Calculated properties

r²SCAN with semicore states gives an O atom (bonded to 2 Ga at 1.77 to 1.80 Å) in reduced-density amorphous InGaZnO4 (ρ = 5.24 g cm⁻³) (defect-free quenched configuration #5) (remark: such values missed their lab check; a learned potential made the glass) an oxygen-17 quadrupolar coupling C_Q of 5.06 MHz.